Calculated properties

r2SCAN ΔSCF on r2SCAN+rVV10 geometries gives a Si atom (in C3H9Si; bonded to 3 C, and to O of the surface) of the adsorbed product of the step SiMe3(NMe2) → SiMe3* + NMe2* on pristine hexagonal La2O3(0001) (adsorbed at an areal density of 0.83/nm²) (remark: not checked against measurements; the product may have lower forms; a little less sure, as it converged slowly) a core-level Si 2p3/2 binding-energy shift (relative to Si bonded to N and 3 C in gaseous SiMe3(NMe2)) of -0.43 eV and a final-state (screening) part of the Si 2p3/2 shift (relative to Si bonded to N and 3 C in gaseous SiMe3(NMe2)) of -0.98 eV.
r2SCAN meta-GGA gives Si at the Rh(111)/β-Si3N4(0001) coincidence interface (on the most open Rh position, 1 solute per 1.56 nm², 25:3 surface-cell ratio, 30° in-plane rotation, Si3N4 under 2% and 2% strain) (remark: not checked against measurements; an idealized interface, with no sites tried inside the Si3N4) a segregation energy from a substitutional site in bulk Rh (negative if bound) of -0.38 eV.
r2SCAN with semicore states predicts that an O atom (bonded to 1 Ga and 3 Zn at 1.84 to 2.22 Å) in amorphous form of InGaZnO4 (no defects, quench #5) (remark: such values missed their lab check; a learned potential made the glass) has a quadrupole coupling C_Q of ¹⁷O of -2.29 MHz.
CCSD(T)//ωB97X-D3(BJ) gives the gas-phase ion-pair formation e⁻ + TeMe(CF3) → Te(CF3)⁻ + CH3⁺ + e⁻ (remark: not checked against measurements) a thermochemical threshold energy at 0 K of 9.49 eV.
HSE06 (partly with r2SCAN force constants) + T-matrix and Boltzmann transport predicts that a vanadium dopant on an Al site in wurtzite AlN (P6_3mc) (charge state 0, 2 unpaired spins, defect concentration 1e20 cm⁻³, isotropic average) (remark: the same calculation in r2SCAN missed its lab check; leaves out scattering by the defect's spin or reorientation) has a reduction of the lattice thermal conductivity at 300 K of 43 % and an added thermal resistivity at 300 K of 2.2 m K/kW.
HSE06 hybrid DFT gives O-vacancy defect near the interface of an amorphous Al2O3 film on amorphous In3GaZn2O8 (3.2 Å from interface 2 in a-Al2O3, coordinated by 3 Al) (remark: one site in one model; a nearby site is lower; a lower state of another sort isn't counted; not converged with the cell's size; a lower structure may be missing; this method missed its lab check) an effective correlation energy U (charge +1) of -1.35 eV.
r2SCAN+rVV10 gives O_Te + V_Te (same atomic plane) in a free-standing 2H-MoTe2 ML (remark: a lower bound, as the guest's own compounds aren't counted; not checked against measurements) a formation energy when neutral (Mo-rich, with O from O2 gas) of 0.01 eV and a formation energy when neutral (Te-rich, with O from O2 gas) of 0.67 eV.
RPBE//r2SCAN+rVV10 gives the reaction Hf* + 4 F* + 2 SiCl4(g) → Hf vacancy + HfF2Cl2(g) + 2 SiFCl3(g) at a top Hf atom (originally bonded to already come out onto the surface, 6.3 Å from its site, and has 6 F) on HfO2(-111) (monoclinic, fluorinated surface, 18.3 F/nm²) (reconstructed surface, 1.31 nm² cell) (remark: r2SCAN+rVV10 missed its lab check on which materials etch; the surface has many rebuilt forms, and lower ones may exist; the surface is metastable, as it has a lower form) an overall reaction energy per atom removed of 0.55 eV.
ωB97M-V/SMD//B3LYP-D4 with no outer waters predicts that [Hf(OH)2(H2O)6]²⁺ in aqueous solution (dodecahedral ligand environment, total spin 0) has an intrinsic atomic orbital charge on Hf of 1.75 e, a mean intrinsic atomic orbital charge per water ligand of 0.20 e, a mean intrinsic atomic orbital charge per hydroxide ligand of -0.47 e and an intrinsic atomic orbital charge on the most positive H of 0.444 e.
harmonic transition-state theory on RPBE//rev-vdW-DF2 predicts that CH3CHCH(ads) → CH3CCH(ads) + H(ads) on Al3Sc(111) with mixed Al/Sc termination has a log10 of the forward rate constant in s⁻¹ (200 °C) of 6.4, a log10 of the forward rate constant in s⁻¹ (300 °C) of 7.4, a log10 of the forward rate constant in s⁻¹ (400 °C) of 8.1 and a log10 of the backward rate constant in s⁻¹ (300 °C, per site at unit coverages) of 6.1.
optB88-vdW//rev-vdW-DF2 predicts that the elementary step Ti(C2H4)(CH3)Cl2* + * → Ti(CH3)Cl2* + C2H4* on Al-terminated Al3Ti(110) (remark: this method puts whole depositions too far uphill) has a reaction energy (each species adsorbed separately) of 0.46 eV.
DFT-LDA predicts that rutile TiO2 with 1 Al for Ti and 1 F for O in 8 formula units (lowest arrangement found, (110) film at 0% biaxial strain, space group Cm, the ideal rutile cell's axes a ≤ b, single domain at 0 K and fixed strain) (remark: the same calculation in r2SCAN+rVV10 missed its lab check; the cell is polar, so this may be a frozen ferroelectric's response; undoped rutile TiO2 comes out much too soft) has a mean static permittivity of 95.1, a static permittivity normal to the film of 102, a static permittivity along a of 85.6, a static permittivity along b of 85.6 and a static permittivity along c of 114.
ωB97X-D3(BJ) predicts that an intermediate of the gas-phase ligand exchange Ir(acac)(CO)2 + SiH2I2 → IrI(CO)2 + SiH2IOC(CH3)(CHC(CH3)(O)) (singlet, with both the old and the new bonds; acac: acetylacetonate) has a Ir-O distance (bond that the reaction breaks) of 2.10 Å, a Ir-O Mayer bond order (bond that the reaction breaks) of 0.35, a Si-I distance (bond that the reaction breaks) of 2.55 Å, a Si-I Mayer bond order (bond that the reaction breaks) of 0.86, a Ir-I distance (bond that the reaction forms) of 2.67 Å and a Ir-I Mayer bond order (bond that the reaction forms) of 0.52.
transition-state theory on r2SCAN+rVV10 with PBEsol's prefactor predicts that a single Rh adatom at an Ta-substituted B-type step of Rh(111), with every second edge atom replaced by Ta (remark: this method missed its lab check on barriers; the slab's magnetism may be an artefact; the added element's arrangement is assumed) has a rate per path of hopping on the terrace (25 °C) of 8.4e+08 s⁻¹, a rate per path of hopping on the terrace (100 °C) of 4.1e+09 s⁻¹, a rate per path of hopping on the terrace (250 °C) of 2.5e+10 s⁻¹ and a rate per path of hopping on the terrace (400 °C) of 7e+10 s⁻¹.
rev-vdW-DF2 gives a layer of adsorbed N(CH3)2 on Mo/Si-terminated tetragonal MoSi2(110) (surface cell area 1.25 nm²) a work function (0.8 per nm²) of 4.11 eV, a mean Bader charge per adsorbate (0.8 per nm²) of -0.35 e, a work function (1.6 per nm²) of 3.68 eV, a mean Bader charge per adsorbate (1.6 per nm²) of -0.69 e, a work function (2.4 per nm²) of 3.53 eV and a mean Bader charge per adsorbate (2.4 per nm²) of -0.59 e.
PBEsol + Landauer transport predicts that a (011) twin boundary containing interstitial H atoms in TiSi2 (Strukturbericht C54) (0.88 solutes/nm², a < b < c setting) (remark: the same calculation in r2SCAN missed its lab check on pure metals' clean boundaries) has a specific resistance added to the clean boundary's of -0.024 fΩ m², a specific resistance of 0.754 fΩ m², a mean electron reflection probability of 31.6 % and a Landauer conductance per area of 0.4184 ×10¹⁵ S/m².
DFT-LDA gives polar orthorhombic (Pca21) HfO2 with Y on 6.25% of the cation sites and compensating vacancies on 1.56% of the O sites ((001) growth plane, +3% biaxial strain, disorder represented by a single quasi-random Hf30Y2O63 supercell) (remark: not checked against measurements) a mean static permittivity (at fixed strain) of 24.7, a static permittivity normal to the film (at fixed strain) of 24.6, a mean optical permittivity of 5.07, a static permittivity along the long axis a (at fixed strain) of 21.0, a static permittivity along b (at fixed strain) of 28.3 and a static permittivity along the polar axis c (at fixed strain) of 24.6.
r2SCAN+rVV10 gives the clean Ru(0001) surface after uptake of 5.3 O atoms/nm² (0.76 nm² surface cell) a mean Bader charge before the modification (surface Ru bonded to 1 O of the added atoms) of -0.06 e, a mean Bader charge after the modification (surface Ru bonded to 1 O of the added atoms) of 0.26 e, a mean length of the intact back bonds to Ru before the modification (surface Ru bonded to 1 O of the added atoms) of 2.656 Å and a mean length of the intact back bonds to Ru after the modification (surface Ru bonded to 1 O of the added atoms) of 2.668 Å.
r2SCAN+rVV10 predicts that the TaC/Al0.75Sc0.25N/TaC stack in short circuit ((0001)-oriented wurtzite film, Ta-terminated (111) electrodes) (8-cation-layer film, minority cations ordered in zigzag chains, NaCl-type TaC electrodes strained to the film's lattice, monodomain, sharp interfaces) (remark: not checked against measurements) has a lower principal strain of the electrode to fit the film (positive if tensile) of 1.9 % and a higher principal strain of the electrode to fit the film (positive if tensile) of 2.5 %.
ωB97M-V/SMD//B3LYP-D4 gives the wet-etch step in which HF in water breaks the Sc-O bond of the Sc2O3 cluster model Sc(OH)F(H2O)-OSc(OH)2(H2O) (microsolvated by 3 additional H2O, etchant at 1 M, associative route (new group binds the metal first), not the lowest identified) (remark: this method missed its lab check; the metal has fewer neighbors than in many solids, so may react far more easily than its film; the metal may hold too few waters; ωB97M-V's barriers on metals are below measured ones; forms with a further bridge, which can be much lower, were left out) a Gibbs energy barrier at 25 °C (largest rise from the reactants or any minimum reached first) of 49.1 kJ/mol.
RPBE predicts that adsorbed atomic Ca on the Ca-terminated surface of (100)-oriented C15 Al2Ca (bulk-terminated, minimum-surface-energy termination) (remark: the same calculation in r2SCAN missed its lab check on pure metals' adatoms; this ideal face wouldn't be stable in equilibrium) has a migration barrier (along the slower of two perpendicular surface axes) of 0.57 eV, an activation energy of diffusion, formation plus migration (along the slower of two perpendicular surface axes, stoichiometric crystal at 300 °C) of 1.15 eV, a migration barrier (along the faster of two perpendicular surface axes) of 0.51 eV and an activation energy of diffusion, formation plus migration (along the faster of two perpendicular surface axes, stoichiometric crystal at 300 °C) of 1.09 eV.
r2SCAN on HSE06 geometries gives P on O's site in alpha-Al2O3 (R-3c) (charge 0, spin 1/2, about C2 symmetry, nucleus: Al with 5 O at 1.79 to 2.14 Å and 1 P at 2.24 Å, 2.24 Å from the atom with the most spin, mean of 2 alike) (remark: the isotropic part lacks core polarization) an isotropic ²⁷Al hyperfine coupling a of 54.9 MHz and an axial ²⁷Al hyperfine coupling b (A∥ = a + 2b) of 6.14 MHz.
DFT (PBEsol) gives gallium- and gadolinium-codoped wurtzite AlN, with 8.33% and 8.33% of cation sites occupied, respectively (unstressed, disorder represented by a single Al40Ga4Gd4N48 quasirandom cell) (remark: not checked against measurements) a lattice constant a of 3.177 Å and a lattice constant c of 5.071 Å.
r2SCAN with HSE06 band edges gives the B_O defect in C-type Sc2O3 (chemical potentials referenced to the elemental phases) (remark: not checked against measurements) a formation energy with Fermi level in mid gap of 6.01 eV and a most stable charge with Fermi level in mid gap of 3 e.